H diffusion toward the bulk at the Rh(111) surface, 14.2 hydrogen adatoms per square nanometer (8 per cell), all left on the surface but the most weakly bound, which moves from its best buried site no deeper than 2.15 Å to its best site 2.15 to 4.3 Å deep by RPBE on rescaled rev-vdW-DF2 geometries (remark: not checked against measurements) -> overall barrier (without zero-point energy) 0.47 eV
fluorinated (-111)-oriented slab of monoclinic HfO2 with 18.3 × 10¹⁴ fluorine atoms per cm², ligand transfer F* + AlCl(CH3)2 → Cl* + AlF(CH3)2, which hands Cl to a top Hf atom (originally bonded to 5 F and 3 O; already with 1 Cl in place of as many F), cell area 1.31 nm² by rev-vdW-DF2//r2SCAN+rVV10 (remark: r2SCAN+rVV10 missed its lab check on barriers; a lower path may exist; the ligand ends on another atom; the starting surface has a lower form; the surface is metastable, as it has a lower form) -> overall barrier (largest rise from any state to a later one, desorption included) 1.22 eV